Calculated properties

## amorphous InGaZnO4 (cooled at 270 K/ps), Zn atom (bonded to 5 O; to 4 O without the defect; 2.39 Å from the defect) at interstitial H (charge +1; as a hydroxyl; nearest metals Zn at 2.3 Å, Zn at 2.4 Å, Ga at 2.5 Å, Ga at 2.8 Å and In at 3.2 Å)
r²SCAN results
remark: not checked against measurements; a learned potential made the glass; without the cell's charged background, about 0.2 eV higher per unit of positive charge; with the core hole its sign may differ
Zn 1s binding energy shift in the initial-state approximation, relative to the Zn mean in the pristine film: -0.06 eV
initial-state Zn 1s core-level binding energy shift relative to the same atom in the defect-free structure: 0.22 eV

## non-crystalline In–Ga–Zn oxide with [In]:[Ga]:[Zn] = 1:1:4, Zn atom (bonded to 3 O; 3.77 Å from the defect) at interstitial H (charge +1; as a hydroxyl; nearest metals Zn at 2.3 Å, Zn at 2.5 Å, Zn at 2.5 Å, In at 2.6 Å and Ga at 2.7 Å)
r²SCAN results
remark: not checked against measurements; a learned potential made the glass; without the cell's charged background, about 0.2 eV higher per unit of positive charge; with the core hole its sign may differ
Zn 1s binding energy shift in the initial-state approximation, relative to the Zn mean in the pristine film: 1.11 eV
initial-state Zn 1s core-level binding energy shift relative to the same atom in the defect-free structure: 0.00 eV

## amorphous Ga-Zn-O with Ga:Zn = 1:1, Zn atom (bonded to 5 O; 3.71 Å from the defect) at interstitial H (charge -1; as H on metal; nearest metals Zn at 1.6 Å, Ga at 2.6 Å, Zn at 2.6 Å, Zn at 3.0 Å and Ga at 3.1 Å)
r²SCAN results
remark: not checked against measurements; a learned potential made the glass; usually not the lowest form at this charge; without the cell's charged background, about 0.2 eV higher per unit of positive charge; with the core hole its sign may differ
Zn 1s binding energy shift in the initial-state approximation, relative to the Zn mean in the pristine film: -0.31 eV
initial-state Zn 1s core-level binding energy shift relative to the same atom in the defect-free structure: 0.02 eV

## non-crystalline In–Ga–Zn oxide with [In]:[Ga]:[Zn] = 2:2:1, Zn atom (bonded to 4 O; 3.29 Å from the defect) at interstitial H (charge -1; as H on metal; nearest metals Ga at 1.6 Å, In at 2.5 Å, Zn at 3.3 Å, Zn at 3.3 Å and In at 3.3 Å)
r²SCAN results
remark: not checked against measurements; a learned potential made the glass; usually not the lowest form at this charge; without the cell's charged background, about 0.2 eV higher per unit of positive charge; with the core hole its sign may differ
Zn 1s binding energy shift in the initial-state approximation, relative to the Zn mean in the pristine film: -0.30 eV
initial-state Zn 1s core-level binding energy shift relative to the same atom in the defect-free structure: 0.09 eV

## non-crystalline In–Ga–Zn oxide with [In]:[Ga]:[Zn] = 3:1:2, Zn atom (bonded to 5 O; 2.27 Å from the defect) at interstitial H (charge -1; as a hydroxyl; nearest metals Zn at 2.3 Å, In at 2.4 Å, In at 2.7 Å, In at 2.8 Å and In at 3.0 Å)
r²SCAN results
remark: not checked against measurements; a learned potential made the glass; metals trap two of the electrons, and in HSE06 such forms are almost never as stable as charge +1; includes a lasting rearrangement of the glass; without the cell's charged background, about 0.2 eV higher per unit of positive charge; with the core hole its sign may differ
Zn 1s binding energy shift in the initial-state approximation, relative to the Zn mean in the pristine film: -0.10 eV
initial-state Zn 1s core-level binding energy shift relative to the same atom in the defect-free structure: 0.34 eV

## non-crystalline In–Ga–Zn oxide with [In]:[Ga]:[Zn] = 2:1:2, Zn atom (bonded to 4 O; 3.24 Å from the defect) at interstitial H (charge -1; as a hydroxyl; nearest metals Zn at 2.6 Å, In at 2.7 Å, In at 2.7 Å, Zn at 2.9 Å and In at 2.9 Å)
r²SCAN results
remark: not checked against measurements; a learned potential made the glass; it may ionize in a larger cell; metals trap two of the electrons, and in HSE06 such forms are almost never as stable as charge +1; without the cell's charged background, about 0.2 eV higher per unit of positive charge; with the core hole its sign may differ
Zn 1s binding energy shift in the initial-state approximation, relative to the Zn mean in the pristine film: -0.19 eV
initial-state Zn 1s core-level binding energy shift relative to the same atom in the defect-free structure: -0.03 eV

## amorphous In-Ga-Zn oxide (In:Ga:Zn = 1:3:6), Zn atom (bonded to 3 O; to 4 O without the defect; 2.52 Å from the defect) at an O vacancy (charge 0; the missing O was bonded to 1 Ga and 3 Zn; nearest metals Ga at 1.6 Å, Zn at 1.6 Å, Zn at 1.9 Å, Zn at 2.5 Å and Zn at 3.3 Å)
r²SCAN results
remark: not checked against measurements; a learned potential made the glass; with the core hole its sign may differ
Zn 1s binding energy shift in the initial-state approximation, relative to the Zn mean in the pristine film: 0.78 eV
initial-state Zn 1s core-level binding energy shift relative to the same atom in the defect-free structure: 0.75 eV

## amorphous In-Zn-O with In:Zn = 1:1, Zn atom (bonded to 4 O and 1 H; to 4 O without the defect; 1.91 Å from the defect) at an O vacancy holding two H (charge 0; as two H on metals; the missing O was bonded to 2 In and 1 Zn; nearest metals Zn at 1.9 Å, In at 2.0 Å, In at 2.1 Å, In at 3.1 Å and In at 3.4 Å)
r²SCAN results
remark: not checked against measurements; a learned potential made the glass; includes a lasting rearrangement of the glass; with the core hole its sign may differ
Zn 1s binding energy shift in the initial-state approximation, relative to the Zn mean in the pristine film: -0.14 eV
initial-state Zn 1s core-level binding energy shift relative to the same atom in the defect-free structure: 0.00 eV

## non-crystalline In–Ga–Zn oxide with [In]:[Ga]:[Zn] = 2:1:1, Zn atom (neighbours O at 1.91, 1.93 and 1.99 Å; H at 1.66 Å; nearest metal Zn at 2.74 Å; 1.66 Å from the defect) at an O vacancy holding one H (charge -1; as H on metal; the missing O was bonded to 2 In and 2 Zn; nearest metals Zn at 1.5 Å, Zn at 2.1 Å, In at 2.5 Å, In at 2.5 Å and In at 2.9 Å)
r²SCAN results
remark: not checked against measurements; a learned potential made the glass; it may ionize in a larger cell; metals trap two of the electrons, and in HSE06 such forms are almost never as stable as charge +1; includes a lasting rearrangement of the glass; without the cell's charged background, about 0.2 eV higher per unit of positive charge; with the core hole its sign may differ
Zn 1s binding energy shift in the initial-state approximation, relative to the Zn mean in the pristine film: 0.30 eV
initial-state Zn 1s core-level binding energy shift relative to the same atom in the defect-free structure: 0.40 eV

## amorphous In-Zn-O with In:Zn = 1:3, Zn atom (bonded to 4 O; 3.82 Å from the defect) at interstitial H (charge +1; as a hydroxyl; nearest metals Zn at 2.3 Å, Zn at 2.4 Å, Zn at 2.4 Å, Zn at 2.6 Å and Zn at 2.6 Å)
r²SCAN results
remark: not checked against measurements; a learned potential made the glass; without the cell's charged background, about 0.2 eV higher per unit of positive charge; with the core hole its sign may differ
Zn 1s binding energy shift in the initial-state approximation, relative to the Zn mean in the pristine film: 0.13 eV
initial-state Zn 1s core-level binding energy shift relative to the same atom in the defect-free structure: -0.01 eV

## amorphous Ga-Zn-O with Ga:Zn = 1:2, Zn atom (bonded to 4 O; 3.27 Å from the defect) at an O vacancy holding two H (charge +2; as one H on metal and a hydroxyl; the missing O was bonded to 1 Ga and 3 Zn; nearest metals Ga at 1.9 Å, Zn at 1.9 Å, Zn at 2.1 Å, Zn at 2.8 Å and Zn at 3.3 Å)
r²SCAN results
remark: not checked against measurements; a learned potential made the glass; without the cell's charged background, about 0.2 eV higher per unit of positive charge; with the core hole its sign may differ
Zn 1s binding energy shift in the initial-state approximation, relative to the Zn mean in the pristine film: -0.30 eV
initial-state Zn 1s core-level binding energy shift relative to the same atom in the defect-free structure: -0.05 eV

## amorphous In-Zn oxide (In:Zn = 1:5), Zn atom (with a share of the trapped electrons; neighbours O at 1.92 and 2.03 Å; H at 2.01 Å; nearest metal Zn at 2.44 Å; 2.01 Å from the defect) at an O vacancy holding one H (charge -1; as H on metal; the missing O was bonded to 4 Zn; nearest metals Zn at 1.8 Å, Zn at 1.9 Å, Zn at 2.1 Å, Zn at 2.7 Å and Zn at 3.1 Å)
r²SCAN results
remark: not checked against measurements; a learned potential made the glass; it may ionize in a larger cell; metals trap two of the electrons, and in HSE06 such forms are almost never as stable as charge +1; without the cell's charged background, about 0.2 eV higher per unit of positive charge; with the core hole its sign may differ
Zn 1s binding energy shift in the initial-state approximation, relative to the Zn mean in the pristine film: 1.29 eV
initial-state Zn 1s core-level binding energy shift relative to the same atom in the defect-free structure: 1.17 eV

## amorphous In-Ga-Zn oxide (In:Ga:Zn = 1:1:2), Zn atom (bonded to 4 O; 3.56 Å from the defect) at an O vacancy holding one H (charge -1; as H on metal; the missing O was bonded to 2 Ga and 1 Zn; nearest metals Ga at 1.6 Å, Zn at 2.0 Å, In at 3.0 Å, Zn at 3.2 Å and Zn at 3.4 Å)
r²SCAN results
remark: not checked against measurements; a learned potential made the glass; it may ionize in a larger cell; metals trap two of the electrons, and in HSE06 such forms are almost never as stable as charge +1; includes a lasting rearrangement of the glass; without the cell's charged background, about 0.2 eV higher per unit of positive charge; with the core hole its sign may differ
Zn 1s binding energy shift in the initial-state approximation, relative to the Zn mean in the pristine film: -0.04 eV
initial-state Zn 1s core-level binding energy shift relative to the same atom in the defect-free structure: 0.08 eV

## non-crystalline In–Ga–Zn oxide with [In]:[Ga]:[Zn] = 5:1:6, Zn atom (bonded to 4 O; 3.74 Å from the defect) at an O vacancy holding one H (charge +1; as H on metal; the missing O was bonded to 1 In, 1 Ga and 1 Zn; nearest metals Ga at 1.8 Å, Zn at 2.0 Å, In at 2.5 Å, Zn at 3.3 Å and In at 3.8 Å)
r²SCAN results
remark: not checked against measurements; a learned potential made the glass; without the cell's charged background, about 0.2 eV higher per unit of positive charge; with the core hole its sign may differ
Zn 1s binding energy shift in the initial-state approximation, relative to the Zn mean in the pristine film: 0.15 eV
initial-state Zn 1s core-level binding energy shift relative to the same atom in the defect-free structure: -0.06 eV

## non-crystalline In–Ga–Zn oxide with [In]:[Ga]:[Zn] = 5:1:3, Zn atom (bonded to 5 O; 3.95 Å from the defect) at an O vacancy holding one H (charge -1; as H on metal; the missing O was bonded to 1 Ga and 2 Zn; nearest metals Zn at 2.0 Å, Zn at 2.0 Å, Ga at 2.1 Å, In at 2.6 Å and Ga at 3.3 Å)
r²SCAN results
remark: not checked against measurements; a learned potential made the glass; metals trap two of the electrons, and in HSE06 such forms are almost never as stable as charge +1; without the cell's charged background, about 0.2 eV higher per unit of positive charge; with the core hole its sign may differ
Zn 1s binding energy shift in the initial-state approximation, relative to the Zn mean in the pristine film: -0.07 eV
initial-state Zn 1s core-level binding energy shift relative to the same atom in the defect-free structure: -0.03 eV

## amorphous In-Zn-O with In:Zn = 1:2, Zn atom (bonded to 4 O; 3.78 Å from the defect) at an O vacancy holding two H (charge 0; as two H on metals; the missing O was bonded to 2 In and 2 Zn; nearest metals Zn at 1.9 Å, In at 2.1 Å, In at 2.2 Å, Zn at 3.0 Å and Zn at 3.3 Å)
r²SCAN results
remark: not checked against measurements; a learned potential made the glass; with the core hole its sign may differ
Zn 1s binding energy shift in the initial-state approximation, relative to the Zn mean in the pristine film: 0.00 eV
initial-state Zn 1s core-level binding energy shift relative to the same atom in the defect-free structure: -0.04 eV